First-principles data

Compound  Space group  System  Method  Remark  Result
monoclinic HfO2  -  interstitial Cu atom paired with a Si substitutional on Hf, charge -1, atom: Cu with 5 O at 2.04 to 2.42 Å, 1 Si at 2.16 Å and 3 Hf at 2.73 to 2.80 Å, part of the defect  r2SCAN  -  Bader charge of Cu (ground state) 0.39 e
silanol-bearing α-cristobalite SiO2(101) (4.9 single SiOH/nm²)  -  one impact of a neutral 25 eV Ar atom, incident along the normal, on a line that passes 0.60 Å from H 0.1 Å above the top and 1.31 Å from O 0.3 Å below the top, slab at 0 K, depths below the host's highest atom, negative above it  r2SCAN molecular dynamics  one trajectory, not a mean  distance from the projectile to its nearest atom (at 1.2 fs) 2.98 Å; distance from the projectile to its nearest atom (at 7.1 fs) 2.34 Å; distance from the projectile to its nearest atom (at 13 fs) 1.76 Å; distance from the projectile to its nearest atom (at 19 fs) 1.53 Å; distance from the projectile to its nearest atom (at 22 fs) 1.71 Å; distance from the projectile to its nearest atom (at 26 fs) 1.94 Å
dissociation of adsorbed CH3OH to adsorbed CH3O and H on Mo(321) with 1.8 preadsorbed acetylacetonate ligands per nm²  -  1.67 nm² cell, acac: acetylacetonate  rev-vdW-DF2  not checked against measurements; the layer has a lower arrangement that the search missed  reaction energy (each species adsorbed separately) -1.88 eV
a-InGaZnO4 (low density, 4.75 g/cc)  -  In atom (neighbours O at 2.15, 2.17, 2.20, 2.21, 2.35 and 2.55 Å; H at 2.33 Å; nearest metal Ga at 3.07 Å; 2.15 Å from the defect) at an O vacancy holding one H (charge 0; as H on metal; the missing O was bonded to 1 In and 3 Zn; nearest metals Zn at 1.8 Å, Zn at 1.9 Å, In at 2.1 Å, Zn at 2.3 Å and Zn at 3.4 Å)  HSE06 on r2SCAN geometries  a learned potential made the glass; this form is never the stable one in HSE06  net s spin on the atom (in its PAW sphere) 0.003 electrons; net p spin on the atom (in its PAW sphere) 0.001 electrons; net d spin on the atom (in its PAW sphere) 0.001 electrons
monoclinic O2Zr  P21/c  Ta substitutional on Zr paired with a Sr substitutional on Zr, charge 0, spin 1/2, about C1 symmetry, nucleus: Sr with 7 O at 2.33 to 2.47 Å, part of the defect, 2.38 Å from the atom with the most spin  r2SCAN on HSE06 geometries  this charge is never the stable one; the sign means little, as η is near 1  quadrupole coupling eQVzz/h of ⁸⁷Sr 65.0 MHz
wurtzite AlN  P63mc  N self-interstitial paired with a Si substitutional on Al, charge -1, spin 1/2, about C1 symmetry, nucleus: Al with 4 N at 1.89 to 1.91 Å, 2.69 Å from the atom with the most spin  HSE06  this charge is never the stable one  quadrupole coupling eQVzz/h of ²⁷Al -1.46 MHz; field-gradient asymmetry η 0.73; net spin on the atom (in its Voronoi cell) 0.093 electrons; net p spin on the atom (in its PAW sphere) 0.011 electrons; net d spin on the atom (in its PAW sphere) 0.013 electrons
alpha-Al2O3  R-3c  N on O's site next to interstitial Cu, charge -1, spin 1/2, about C1 symmetry  DD-PBE0 on HSE06 geometries  this charge is never the stable one  net spin on all the Al atoms 0.30 electrons; net spin on all the Cu atoms 0.24 electrons; net spin on all the N atoms 0.01 electrons; net spin on all the O atoms 0.45 electrons
gaseous Ga(NMe2)  -  name: (dimethylamido)gallium  G0W0@ωB97X-D3(BJ)//ωB97X-D3(BJ)  -  binding energy of occupied level 1 (counted from the highest, with levels of like energy grouped) 8.2 eV